First-principles data

cubic Laves phase LaOs₂ by r2SCAN → shortest Os–Os bond length 2.73 angstrom, closest La–Os contact distance 3.20 angstrom
ScTiS3 (C2/m) by r2SCAN → closest Ti–S contact distance 2.42 angstrom, closest Sc–S contact distance 2.55 angstrom
monoclinic RbAsSe₂ (#15) by r²SCAN+rVV10 → closest As–Se contact distance 2.30 angstrom, closest Rb–Se contact distance 3.41 angstrom
rhombohedral RbIO₃ (#160) by r2SCAN → closest I–O contact distance 1.82 angstrom, closest Rb–O contact distance 3.09 angstrom
orthorhombic Pb₂HfS₄ (#55) by r²SCAN+rVV10 → closest Hf–S contact distance 2.53 angstrom, closest Pb–S contact distance 2.80 angstrom
tetragonal La₄CoTe₂ (#139) by r²SCAN+rVV10 → closest La–Co contact distance 2.43 angstrom, closest La–Te contact distance 3.35 angstrom
cubic BaLaFe₂O₆ (#225) by r²SCAN+U → closest Fe–O contact distance 1.97 angstrom, closest Ba–O contact distance 2.78 angstrom, closest La–O contact distance 2.78 angstrom
Sn4As3Se (C2/m) by r²SCAN+rVV10 → closest Sn–As contact distance 2.85 angstrom, closest Sn–Se contact distance 2.94 angstrom
monoclinic BaSrCoO₄ (#11) by r²SCAN+U → closest Co–O contact distance 1.78 angstrom, closest Sr–O contact distance 2.50 angstrom, closest Ba–O contact distance 2.69 angstrom
tetragonal MnCoSb (#129) by r2SCAN → closest Mn–Co contact distance 2.55 angstrom, closest Co–Sb contact distance 2.60 angstrom
hexagonal Sc₈CoZn₃ (#186) by r2SCAN → closest Sc–Co contact distance 2.46 angstrom, closest Sc–Zn contact distance 2.76 angstrom
rhombohedral Mg₃Ga₂S₆ (#146) by r2SCAN → closest Ga–S contact distance 2.29 angstrom, closest Mg–S contact distance 2.34 angstrom